At the transition-state theory on rev-vdW-DF2//r²SCAN+rVV10 level, the reaction [C5H7O2]* + Ru(chd)(CO)3 → [C5H7O2]Ru(chd)(CO)2* + CO (Ru(chd)(CO)3 = tricarbonyl(1,3-cyclohexadiene)ruthenium) at a full inhibitor layer of acetylacetone (enol) (bound by Hacac → C5H7O2* + ½ H2; 2.5 per nm²) on clean ruthenium (0001) surface (1.57 nm² periodic slab, gas held at 10 Pa) (remark: not checked against measurements; an unconfirmed saddle; with estimated vibrations) shows a log10 of the rate constant of the reaction from the adsorbed state in s⁻¹ (250 °C) of -7.0.
According to PBEsol on HSE06 geometries, the mean line of the regular Zn atoms inside the amorphous In3GaZn2O8 in a stack of amorphous Al2O3 film on amorphous In3GaZn2O8 (remark: one small model of the interface) has a standard deviation over atoms of the initial-state Zn 2p shift of 0.19 eV.
According to ωB97M-V/C-PCM//B3LYP-D4, the joint attack of HF and H3O⁺ in water that cleaves the Si–O bond of SiF3-OGe(OH)3 (a molecular model of SiGe oxide) (microsolvated by 3 additional H2O, c(preassociated etchant) = 1 mol/L, associative path) (remark: this method missed its lab check) has a Gibbs energy of the fourth transition state relative to the separated reactants (Si-O breaks, 25 °C) of 52.7 kJ/mol and a Gibbs energy of the product complex relative to the separated reactants (25 °C) of 43.6 kJ/mol.
At the PBE0-D3(BJ)//ωB97X-D3(BJ) level, the gas-phase electron-impact dissociative ionization GaH3(PH3) + e⁻ → H⁺ + GaH2(PH3) + 2e⁻ (remark: not checked against measurements) shows a thermochemical threshold energy at 0 K of 16.91 eV.
According to r²SCAN+rVV10, the etch step NF3(g) → F (on 1 In) + NF2 (on 1 P) (NF3 breaking its N-F bond) on clean (110) surface of InP (1.47 nm² supercell) (remark: not checked against measurements) has an adsorption energy before reaction (negative if bound) of -0.27 eV and a reaction energy (from the separated reactants to the product) of -2.16 eV.
At the RPBE//rev-vdW-DF2 level, NH3* dissociation to NH2* + H* on CO/Mo(110) with 12.5 CO species/nm² (supercell area of 1.12 nm²) (remark: the products may have a lower form, or attract) shows a reverse activation barrier from the separately adsorbed products of 0.87 eV.
According to r2SCAN meta-GGA, V_Si in HfSi2 (space group Cmcm) (lowest among the forms found for sites of Wyckoff multiplicity 4 and point symmetry m2m) has a relaxation volume (108-site supercell) of -4.5 Å³.
At the PBE0-D3(BJ)/SMD//B3LYP-D4 level, the splitting of the germanium model compound GeH2(OH)-GeH3 at the Ge-Ge bond by the OH⁻ anion in water (3 additional explicit H₂O, etchant at 1 mol L⁻¹, associative reaction path) (remark: this method missed its lab check; ωB97M-V's barriers for Ge and SiGe are far above those from measured etch rates) shows a Gibbs energy barrier at 25 °C (largest rise from the reactants or any minimum reached first) of 75.3 kJ/mol and a log10 of the Eyring rate per bond in s⁻¹ (25 °C, 1 mol/L of etchant) of -0.4.
At the r²SCAN with semicore states level, an O atom (bonded to 3 In and 1 Zn at 2.06 to 2.34 Å) in amorphous 4:1:1 indium-gallium-zinc oxide (defect-free quenched configuration #3) (remark: such values missed their lab check; a learned potential made the glass; the sign means little, as η is near 1) shows a quadrupole coupling C_Q of ¹⁷O of -2.00 MHz.
At the LAK level, TiAl2 (space group Cmmm) (r2SCAN-relaxed structure, a < c < b) shows a product ρλ of resistivity and mean free path (constant mean free path, along a) of 14.7 ×10⁻¹⁶ Ω m², a product ρλ of resistivity and mean free path (constant mean free path, along b) of 19.8 ×10⁻¹⁶ Ω m², a product ρλ of resistivity and mean free path (constant mean free path, along c) of 24.3 ×10⁻¹⁶ Ω m² and a product ρλ of resistivity and mean free path (constant mean free path, from the conductivity's mean over directions) of 18.8 ×10⁻¹⁶ Ω m².
According to DD-PBE0, V_O–H complex with a single H in a-InGaZnO4 (quenched at 3 K/ps) (remark: a learned potential made the glass; not checked against measurements) has a standard deviation over sites of the reaction energy per H of filling the vacancy from H2 gas (charge 0 when empty and +1 when filled, Fermi level at the conduction band minimum) of 0.39 eV and a standard deviation over sites of the reaction energy per H of filling the vacancy from H2 gas (charge +2 when empty and +1 when filled, Fermi level at the conduction band minimum) of 0.63 eV.
According to LC-ωPBE-D3(BJ)/SMD//B3LYP-D4, the aqueous cleavage of the Si-N bond of Si(OSiH3)2(NH2)-NHSiH3 (a cluster model of silicon oxynitride) by HF2⁻ (3 further explicit waters, etchant at 1 mol/L, associative path) (remark: this method missed its lab check; probably overstates the barrier, as another protonated group would leave first; ωB97M-V's Si-N barriers are far below those from measured etch rates) has a Gibbs energy barrier at 25 °C (largest rise from the reactants or any minimum reached first) of 50.5 kJ/mol and a log10 of the Eyring rate per bond in s⁻¹ (25 °C, 1 mol/L of etchant) of 3.9.
According to DD-RSH-CAM, Se_Ge in ordered Ge0.25Si0.75 (space group P-4m2) (ordered phase of the alloy) (remark: a less sure level; a charge may not be stable; this method missed its lab check) has a transition level above valence band (+2/+1) of 0.36 eV and a transition level below conduction band (+2/+1) of 0.54 eV.
According to DD-PBE0 on HSE06 geometries, a vacancy of Al next to a vacancy of N in wurtzite AlN (space group P63mc) (charge +1, spin 1/2, about C1 symmetry, nucleus: Al with 4 N at 1.87 to 1.90 Å, 1.87 Å from the atom with the most spin) (remark: the isotropic part lacks core polarization) has an isotropic ²⁷Al hyperfine coupling a of -28.1 MHz and an axial ²⁷Al hyperfine coupling b (A∥ = a + 2b) of 0.97 MHz.
At the r²SCAN ΔSCF on r²SCAN+rVV10 geometries level, an O atom (bonded to C; one of 3 alike) of intact adsorbed Mo(CO)6 on bare W(110) (coverage 0.88 per nm²) (remark: not checked against measurements; at best metastable, as a reacted form is lower) shows an initial-state part of the O 1s shift (relative to O bonded to C in gaseous hexacarbonylmolybdenum, after adding the adsorbate-free surface's work function) of 0.31 eV.
At the r²SCAN+rVV10 level, a free-standing (010) film of 6 cation layers cut from polar orthorhombic (Pca21) HfO2 (polar axis c, with 1 H2O taken up on each face per 26 Å² cell) (remark: not checked against measurements) shows a spacing between cation layers 1 and 2 (counted from the surface, mean of both faces) of 2.293 Å, a spacing between cation layers 2 and 3 (counted from the surface, mean of both faces) of 2.690 Å and a spacing between cation layers 3 and 4 (counted from the surface, mean of both faces) of 2.317 Å.
At the RPBE//rev-vdW-DF2 level, the surface reaction H2O* + I* ⟶ HI* + OH* on the Ni/Si-terminated NiSi(111) slab (remark: not checked against measurements) shows a reaction energy (each species adsorbed separately) of 0.47 eV.
At the PBE0-D3(BJ)//ωB97X-D3(BJ) level, the gas-phase ion-pair formation e⁻ + SnMe3(SiCl3) → SnMe2(SiCl3)⁺ + CH3⁻ + e⁻ (remark: not checked against measurements) shows a thermochemical threshold energy at 0 K of 9.68 eV.
At the harmonic transition-state theory on RPBE//rev-vdW-DF2 level, the elementary step CH3C(O)2CHC(CH3)O* + * → CH3C(CH)O* + CH3C(O)O* on Ir(111) shows a log10 of the forward rate constant in s⁻¹ (200 °C) of 12.0, a log10 of the forward rate constant in s⁻¹ (300 °C) of 12.2, a log10 of the forward rate constant in s⁻¹ (400 °C) of 12.4 and a log10 of the backward rate constant in s⁻¹ (300 °C, per site at unit coverages) of -3.4.
At the PBEsol on HSE06 geometries level, Al_Si-As_Si in α-quartz SiO2 (space group P3221) (charge -1, spin 1/2, about C1 symmetry, nucleus: O with 1 Si at 1.61 Å and 1 As at 1.85 Å, 1.85 Å from the atom with the most spin) (remark: this charge is never the stable one) shows an isotropic ¹⁷O hyperfine coupling a of -125 MHz, an axial ¹⁷O hyperfine coupling b (A∥ = a + 2b) of -34.5 MHz, a quadrupole coupling eQVzz/h of ¹⁷O of -5.21 MHz and a net spin on the atom (in its Voronoi cell) of 0.213 electrons.
At the r²SCAN+rVV10//rev-vdW-DF2 level, the Si-terminated MoSi2(10-11) slab (hexagonal bulk structure) with CH2NH2 adsorbed (remark: the same calculation in rev-vdW-DF2 missed its lab check; the surface itself rearranges) shows a formation energy (against CH4(g), NH3(g) and H2(g)) of 0.21 eV.
At the detailed balance with unit sticking on r²SCAN+rVV10//rev-vdW-DF2 level, CH3NH2 adsorbed on Co/Si-terminated CoSi2(110) (remark: the same calculation in rev-vdW-DF2 missed its lab check on binding energies) shows a log10 of the desorption rate constant in s⁻¹ (200 °C) of 3.6, a log10 of the desorption rate constant in s⁻¹ (300 °C) of 5.8 and a log10 of the desorption rate constant in s⁻¹ (400 °C) of 7.4.
At the PBE0-D3(BJ) level, the gas-phase reaction InMe2(NHiPr) → InMe2 + NHiPr (remark: not checked against measurements) shows a bond dissociation enthalpy at 298 K of 279.8 kJ/mol and a reaction entropy at 298 K and 1 bar of 190 J/(mol K).
At the r2SCAN meta-GGA level, an In atom (bonded to 5 O at 2.10 to 2.29 Å) in amorphous indium gallium oxide with an atomic In:Ga ratio of 1:2 (defect-free quenched configuration #2) (remark: such values missed their lab check, which had only other elements; a learned potential made the glass) shows a quadrupole coupling C_Q of ¹¹⁵In of 274 MHz and a field-gradient asymmetry η of 0.21.